When the (0 0 1) surface plane of NaNi28Zn22Ga5 (C2/m) is calculated with RPBE (remark: on the NaNi4Zn2Ga side of (001), C next to Ni, O to Na, Ni and Zn), the DFT-RPBE energy of side-by-side CO2 dissociation products is -0.28 eV.
We ran RPBE on the (10-11) surface plane of Ca2Ag17 (R-3m) (remark: on (10−11), C next to Ag, O to Ag and Ca) and found that its DFT-RPBE energy of side-by-side CO2 dissociation products is 1.11 eV.